r²SCAN predicts that SrZnOSe (P6_3mc, hexagonal) has a refractive indices for light polarised (across c) of 2.265 and a refractive indices for light polarised (along c) of 2.033.